Within PBEsol+D3(BJ), CS2 (space group Pbcn) is found to have a directionally averaged hole effective mass (harmonic mean) of 1.541 m₀.